DFT results

At the DFT-r2SCAN level, the V_Al× defect (9-fold site) in Ir₂Cu₃Al₃ (space group P3m1) (32-atom simulation cell) shows a mean outward shift of the defect site's first shell of neighbours of -0.023 Å and a largest shift of a host atom of 1.711 Å.
At the DFT (LDA) level, a sheet of In5GaTeSe5 (space group Cm) (2 layers) (remark: doubtful) shows an ionization potential of 5.6 eV.
According to DFT-HSE06, the (100) surface plane of MgNi₆In₅ (space group C2/m) (film thickness 19.6 Å) has a density of states within about 0.2 eV of the Fermi level of 0.373 states/eV per atom.
At the MS-B86bl level, the (112̄0) surface plane of LuScO₂ (space group R3̄m) (film thickness 8.6 Å) shows a work function of 2.4 eV.